crystal & space group & theory & r2SCAN gap with the coupling [eV] \\
\hline
Cu2Ti3P6TeO24 & R3 & r²SCAN + SOC & 0.66 \\